Computed values

The reaction O-Co(iPr-amd)* + H2O + H2O → O-Co(OH)* + HiPr-amd + H2O (co-reactant's ligand exchange; following O-H* + Co(iPr-amd)2 → O-Co(iPr-amd)* + HiPr-amd; the grafted Co is bonded to one O and one OH of the surface; iPr-amd = N,N'-diisopropylacetamidinato) on low-cristobalite SiO2(101) with 4.9 single silanol groups per square nanometre (1.63 nm² cell) was studied in r2SCAN+rVV10 (remark: this method missed its lab check on barriers; the reference surface isn't in its lowest form; the reference surface relaxed to a lower form), where its barrier height referenced to the adsorbed state equals 0.26 eV, its saddle-point energy relative to the separated reactants equals -1.14 eV, its activation energy of the reverse reaction starting from the adsorbed products equals 0.31 eV and its overall energy barrier including desorption (largest rise from any state to a later one) equals 2.40 eV.